First-principles data

diamond cubic Si (Fd-3m), vacancy of Si, charge +1, spin 1/2, about D2d symmetry, nucleus: Si with 4 Si at 2.35 to 2.39 Å, 3.9 Å from the atom with the most spin, mean of 8 alike | HSE06 (remark: the ground state is unsure; may not be the lowest state of this charge; not fully relaxed; not the lowest state that a search found; the isotropic part lacks core polarization) | ²⁹Si HFC A$_{xx}$ (principal value of smallest magnitude): -6.89 MHz | median-magnitude eigenvalue of A(²⁹Si): -7.32 MHz | silicon-29 hyperfine interaction along the principal axis of strongest coupling: -13.2 MHz